First-principles data

- the reaction Rh(cyclo[CH2CH2CHCHCH2CHCHCH])(Cp)* → Rh(Cp)* + cyclo[CH2CH2CHCHCH2CHCHCH]* on Rh(211): rev-vdW-DF2 stretched Rh-C bond length in the TS geometry (bond breaking) 2.26 Å, ν_imag of the transition state (magnitude, slab frozen) 275 1/cm, net charge on the adsorbate at the saddle point (Bader partitioning) -0.26 e, ZPE correction to the forward barrier -0.03 eV